bare W(110), reaction Hf(NMe2)4 → Hf(NMe2)3* + NMe2* (Hf(NMe2)4 = tetrakis(dimethylamido)hafnium) at a full inhibitor layer of benzotriazole (bound by benzotriazole → C6H5N3*; 2.0 per nm²), 1.48 nm² cell
functional: r2SCAN+rVV10
reacting Hf-N distance at the transition state: 2.61 Å
reacting N-W distance at the transition state: 2.60 Å

bare (0001) face of ruthenium, reaction Hf(NEtMe)4 → Hf(NEtMe)3* + NEtMe* (Hf(NEtMe)4 = tetrakis(ethylmethylamido)hafnium) at a full inhibitor layer of bis(dimethylamino)dimethylsilane (bound by SiMe2(NMe2)2 → SiC6H17N2* + ½ H2; 1.9 per nm²), less one molecule per cell,, 1.57 nm² cell
functional: r2SCAN+rVV10
remark: an unconfirmed saddle
reacting Hf-N distance at the transition state: 2.82 Å
reacting Hf-Ru distance at the transition state: 3.11 Å
reacting N-Ru distance at the transition state: 2.08 Å

clean (001) surface of C54-TiSi2, reaction Hf(NMe2)4 → Hf(NMe2)3* + NMe2* (Hf(NMe2)4 = tetrakis(dimethylamido)hafnium) at a full inhibitor layer of pyridine (bound by pyridine → C5H4N* + H*; 3.8 per nm²), less one molecule per cell,, 1.57 nm² cell
functional: r2SCAN+rVV10
remark: an unconfirmed saddle; the inhibitors move aside, over an unknown barrier; the slab has a lower form
reacting Hf-N distance at the transition state: 2.67 Å
reacting N-Ti distance at the transition state: 2.23 Å

bare (111) face of copper, reaction Hf(NMe2)4 → Hf(NMe2)3* + NMe2* (Hf(NMe2)4 = tetrakis(dimethylamido)hafnium) at a full inhibitor layer of trichloro(propyl)silane (bound by Si(nPr)Cl3 → SiC3H7Cl2* + Cl*; 2.0 per nm²), 1.48 nm² cell
functional: r2SCAN+rVV10
remark: the inhibitors move aside, over an unknown barrier
reacting Hf-N distance at the transition state: 3.49 Å
reacting N-Cu distance at the transition state: 1.94 Å

bare (110) face of molybdenum, reaction Hf(NMe2)4 → Hf(NMe2)3* + NMe2* (Hf(NMe2)4 = tetrakis(dimethylamido)hafnium) at a full inhibitor layer of ethanol (bound by EtOH → C2H5O* + ½ H2; 5.9 per nm²), less one molecule per cell,, 1.54 nm² cell
functional: r2SCAN+rVV10
remark: the inhibitors move aside, over an unknown barrier; the reference layer relaxed to a lower form
reacting Hf-N distance at the transition state: 2.90 Å
reacting N-Mo distance at the transition state: 2.43 Å